hafnium oxide (HfO$_{2}$) in No. 29, substitutional Al impurity at the Hf site (Al$_\text{Hf}$), total spin moment of 2 μB in the +1 charge state and 1 μB in the 0 charge state by r²SCAN (remark: the same atoms are lower as another defect; one charge would lose its carrier to a band; from an extrapolated curve; such values missed their lab check) => reorganisation energy λ for q = +1, starting at the q = 0 equilibrium geometry 0.73 eV, electron–phonon coupling strength (Huang–Rhys factor) in charge state +1, from the geometry of charge state 0 25
wurtzite gallium nitride, F interstitial (F$_\text{i}$), charge state +1, free-carrier scattering neglected, directionally averaged by r2SCAN + T-matrix and Boltzmann transport (remark: this method missed its lab check on dopants that give free carriers; the defect's scattering is probably a little low; rough, as an atom is too loosely held to be harmonic; its structure depends on the supercell's size) => defect concentration n$_{d}$ that lowers κ$_{L}$ by 10% at 300 K 5.2e+18 per cm³, defect concentration n$_{d}$ that lowers κ$_{L}$ by 50% at 300 K 7.1e+19 per cm³
intermediate in the gas-phase ligand-exchange reaction PtF$_{6}$ + BCl$_{3}$ → PtClF$_{5}$ + BCl$_{2}$F, triplet, whose only reacting bonds are the old Pt-F and the new B-F by PW6B95-D3(BJ)//ωB97X-D3(BJ) (remark: not checked against measurements; strong spin-orbit coupling is left out) => relative enthalpy ΔH at 298 K (isolated reactants taken as zero) -83.4 kJ mol⁻¹
H at the Σ9 (114)[1-10] symmetric tilt grain boundary in fcc Ir, interstitial, 3.19 solute atoms per nm² by PBEsol with spin–orbit coupling + Landauer transport (remark: the same calculation in r2SCAN missed its lab check on pure metals' clean boundaries; a lower structure may exist; may not be converged) => additional specific resistance due to the solute -0.047 fΩ m², resistance–area product (RA) 0.537 fΩ m², mean electron reflection probability 51.1 %, G/A (Landauer) 0.9517 ×10¹⁵ S/m²
p(2×1)-O/W(110) (0.5 ML, threefold hollow), C atom (in C2H5Zn; bonded to 3 H and C) of the adsorbed product of the step ZnEt2 → ZnEt* + Et*, adsorbed at an areal density of 0.88/nm² by r2SCAN ΔSCF on r2SCAN+rVV10 geometries (remark: not checked against measurements; the product may have lower forms) => ΔBE (C 1s, adsorbate-free surface WF added) vs. C bonded to 3 H and C in DEZn gas -1.05 eV, initial-state part of the C 1s shift (relative to C bonded to 3 H and C in gaseous ZnEt2, after adding the adsorbate-free surface's work function) 0.48 eV, final-state (screening) part of the C 1s shift (relative to C bonded to 3 H and C in gaseous ZnEt2, after adding the adsorbate-free surface's work function) -1.53 eV
Si(100)-(2×1):H with one H bonded to each Si of every dimer, band of the C-C stretch of CH bonded to two C and Ru (the lower in wavenumber of 2 such; one mode per cell) at the reacting site after the step Si-H* + RuCp2 → Si-Ru(C5H5)* + CpH, 1.2 nm² per periodic cell by r2SCAN+rVV10 (remark: the product may have lower forms) => band position (harmonic approximation) 1120 1/cm, harmonic frequency with H replaced by D 1063 1/cm
Co(Me-amd)2 adsorbed on Co/Si-terminated CoSi(100) precovered with 3.8 I per nm², 1.56 nm² cell, Me-amd: N,N'-dimethylacetamidinate by rev-vdW-DF2 (remark: the search may have missed a lower arrangement of the layer) => Bader charge on the adsorbate (net) -0.76 e, adsorption-induced work function change -0.73 eV, largest harmonic frequency of the adsorbed species 3098 1/cm
Fd-3m Si_(1−x)Cd_x with x = 0.781% (3.9×10²⁰ substitutional Cd atoms per cm³), regularly spaced neutral dopants, constrained to the pristine r2SCAN cell, no SO coupling by r²SCAN (remark: not checked against measurements; its carriers are neither clearly free nor bound) => CBM energy of the doped crystal relative to the pristine CBM, after alignment at the host cores 0.035 eV, fraction of spectral weight preserved at the conduction band edge 98 %, Cd contribution to the conduction band minimum 0.6 %, conduction-band-edge spin splitting ΔE$_{c}$ (minority − majority) 0.008 eV
elementary step W(CH$_{3}$)$_{6}$* → W(CH$_{3}$)$_{5}$* + CH$_{3}$* on the Si-terminated tetragonal WSi$_{2}$(112) slab bearing 3.2 N(CH$_{3}$)$_{2}$ species per nm², slab cell with a surface area of 1.24 nm² by harmonic transition-state theory on r2SCAN+rVV10//rev-vdW-DF2 (remark: the same calculation in rev-vdW-DF2 missed its lab check on clean surfaces' barriers; may be too fast, as any rise to the separated fragments isn't counted) => log10 of the forward rate constant in s⁻¹ at 200 °C 8.9, log10 of the forward rate constant in s⁻¹ at 300 °C 9.6, log10 of the forward rate constant in s⁻¹ at 400 °C 10.0, base-10 logarithm of the reaction probability per incident gas molecule at 300 °C, if not blocked by the layer -1.9
amorphous multicomponent oxide with In, Ga and Zn cations in a mole ratio of 3:2:1, O atom (neighbours Ga at 2.02 Å (which has 4 O), In at 2.17 Å (6 O), In at 2.23 Å (6 O), In at 2.23 Å (5 O); 2.44 Å from the defect) at an O vacancy holding one H (charge +1; as H on metal; the missing O was bonded to 2 In and 1 Ga; nearest metals Ga at 1.8 Å, In at 2.2 Å, In at 2.3 Å, In at 3.6 Å and Ga at 3.7 Å) by r²SCAN (remark: not checked against measurements; a learned potential made the glass; without the cell's charged background, about 0.2 eV higher per unit of positive charge; with the core hole its sign may differ) => O 1s BE shift (initial state only) vs. mean O BE of the defect-free film -0.21 eV, initial-state chemical shift of the O 1s XPS binding energy from the same atom's defect-free value 0.42 eV
a 3-atom Bi cluster on β-Si3N4(10-10) with 4.5 NH2 and 4.5 NH per nm², lowest form found, unreacted with the surface by PBEsol (remark: the same calculation in r2SCAN+rVV10 missed its lab check) => cluster binding energy per atom vs. separated adatoms on the surface (positive = bound) 1.99 eV, average binding energy per atom of the supported cluster, free-atom reference (positive = bound) 2.13 eV
amorphous multicomponent oxide with In, Ga and Zn cations in a mole ratio of 1:4:1, O atom (bonded to 2 In and 2 Ga at 1.92 to 2.28 Å), quenched structure 8, no defects by LAK on r2SCAN geometries (remark: such values missed their lab check; a learned potential made the glass) => ¹⁷O quadrupole coupling constant (C_Q) -1.43 MHz
ordered Mg$_{0.5}$Zn$_{0.5}$Se in No. 115, substitutional P impurity at the Mg site (P$_\text{Mg}$), alloy with an ordered atomic arrangement by HSE06 (remark: a charge may not be stable; the host's gap may be too narrow) => (3+/2+) triple donor level above the valence band 0.58 eV, (3+/2+) triple donor level below the conduction band 2.36 eV, (2+/+) double donor level above the valence band 0.75 eV, (2+/+) double donor level below the conduction band 2.19 eV
hcp Ru (20$\bar{2}$1)[1$\bar{2}$10] symmetrical tilt grain boundary containing Mn, sitting substitutionally on Ru positions, solute excess counted as 1.39 solute atoms per nm² by LDA => μ(Mn solute) 2.64 μ_B
(2×1)-reconstructed Ge(100) surface with one Ge–OH and one Ge–H per dimer, all Ge–OH on the same side of the row, surface O atom (bonded to Ge, and to Al of the adsorbate; 0.1 Å above the adsorbate-free surface's top heavy atom) beside the adsorbed product of the step O-H* + AlCl3 → O-AlCl2* + HCl, adsorbed at an areal density of 0.78/nm² by r2SCAN on r2SCAN+rVV10 geometries (remark: the product may have lower forms) => Q$_{Bader}$ of O (ground state) -1.41 e, QTAIM charge of O in the presence of the core hole, including the hole's charge -0.83 e
non-crystalline Ga-Zn oxide of metal composition Ga:Zn = 1:5, O atom (bonded to 1 Ga and 3 Zn at 1.84 to 2.11 Å), quenched structure 3, no defects by r2SCAN with semicore states (remark: such values missed their lab check; a learned potential made the glass) => ¹⁷O quadrupole coupling constant (C_Q) 2.40 MHz